Calculated properties

formula & space group & case & functional & remark & ²⁹Si Fermi contact term [MHz] & axial spin-dipolar term b of the ²⁹Si A-tensor (A∥ = a$_{iso}$ + 2b) [MHz] \\
\hline
diamond cubic Si & Fd$\bar{3}$m, No. 227 & Ti$_{i}$, charge 0, spin 1, about C3v symmetry, nucleus: Si with 4 Si at 2.34 to 2.35 Å, 4.52 Å from the atom with the most spin, mean of 6 alike & PBEsol on HSE06 geometries & the ground state is unsure; the isotropic part lacks core polarization & -9.18 & -0.11 \\
4H-CSi & P6$_3$mc, No. 186 & nearest-neighbor Cl$_{C}$–Ga$_{Si}$ pair, 4H polytype, charge -1, spin 1/2, on the hexagonal site of C and the hexagonal site of Si, about C1 symmetry, nucleus: Si with 3 C at 1.83 to 1.84 Å, 1 Cl at 2.45 Å and 3 Si at 2.63 to 2.64 Å, with the most spin & DD-PBE0 on HSE06 geometries & the isotropic part lacks core polarization & -96.7 & -41.2 \\